Computed values

Within r²SCAN, polar o-ZrO₂ with 6.25% of the cations replaced by Y, placed by filling adjacent cation planes normal to its b axis in turn, and 1.56% of the O sites vacant for compensation (mechanically free, Zr₃₀Y₂O₆₃ cell, homogeneous polarization reversal along the pathway through the tetragonal polymorph) (remark: not checked against measurements) is found to have an activation barrier for ferroelectric switching of 25.2 meV per formula unit and a total energy change on polarization reversal with the dopant configuration frozen of 5.1 meV per formula unit.
Within r2SCAN on HSE06 geometries, a vacancy of Ga in zinc-blende GaP (F-43m) (charge -2, spin 1/2, about C3v symmetry, nucleus: P with 3 Ga at 2.32 to 2.34 Å, 3.64 Å from the atom with the most spin, mean of 3 alike) is found to have a spin density integrated over the atom's Voronoi cell of 0.037 electrons.